r2SCAN predicts that AuNi4Yb [F-43m, cubic] has a calculated band gap of 0.00 eV.
r2SCAN gives FePdP [Pnma] a calculated band gap of 0.00 eV.
HSE06 gives Ag3AsSe4 [I-43m, cubic] a calculated least direct gap of 0.62 eV.
PBE gives AuBa [Pnma, orthorhombic] a calculated band gap of 0.00 eV.
PBE predicts that MgGd2Si2 [P4/mbm, tetragonal] has a largest atomic moment of 7.02 μB, a magnetisation of 0.00 T, a size of the spin polarisation at Fermi level of 0.0 % and a lead of parallel spins over the best other order of -8 meV per magnetic atom.
r2SCAN gives Ba2TiO6Te [R3, rhombohedral] an energy of formation of -2.65 eV/atom.
r2SCAN+D3 predicts that H6Si2O [P21, monoclinic] has a density of 1.26 g/cm³.
r2SCAN+U gives VCo17O24 [P-3m1, trigonal] (remark: the magnetic order is undecided) a largest atomic moment of 2.46 μB, a magnetisation of 0.12 T and a lead of parallel spins over the best other order of -21 meV per magnetic atom.
HSE06 predicts that YLiTeS [R3m, rhombohedral] has a net moment of 0.00 μB/atom.
r2SCAN gives GaCo3Nb2 [P63/mmc, hexagonal] (no spin) a density of 9.21 g/cm³, a cohesive energy of 5.12 eV/atom and a states at Fermi level of 1.19 per eV per atom.
r2SCAN+rVV10 gives BeCrO3H [P-3m1] a density of 3.91 g/cm³, an energy above competing phases of 47 meV/atom and a cohesive energy of 5.37 eV/atom.
r2SCAN predicts that MnLiP [Imma, orthorhombic] has an energy of formation of -0.75 eV/atom.
DD-r2SCANH with spin-orbit coupling predicts that Zr2HfO6 [P42/nmc, tetragonal] has an excess of the least direct gap over the band gap by DD-r2SCANH of 0.00 eV.
r2SCAN predicts that MnHg2Rb2S4 [C2/c, monoclinic] has a net moment of 0.00 μB/atom.
r2SCAN gives Ga4Hf4LuAs [Pmmn, orthorhombic] an energy of formation of -0.80 eV/atom.
HSE06 gives AuRbBr2 [I4/mcm, tetragonal] a calculated least direct gap of 4.30 eV.
HSE06 gives stannite CuZn2GaSe4 [I-42m] a calculated band gap of 1.86 eV.
r2SCAN+U gives Co2Ag3F7 [Fmm2, orthorhombic] a net moment of 0.00 μB/atom.
PBE gives AlYLi2 [Cmcm, orthorhombic] a calculated band gap of 0.00 eV.
r2SCAN+U gives Fe9Li10O19 [C2/m, monoclinic] a volume of 8.9 Å³/atom.
r2SCAN+rVV10 predicts that Li2BaEuSb2 [P-3m1] (remark: the magnetic order is undecided) has a net moment of 1.17 μB/atom.
r2SCAN predicts that AlCuZr [R-3m, rhombohedral] has an energy of formation of -0.40 eV/atom.
HSE06 gives CsICl4 [I4/mcm, tetragonal] a calculated least direct gap of 3.55 eV.
r2SCAN gives LaCdIn [P63/mmc] a net moment of 0.00 μB/atom.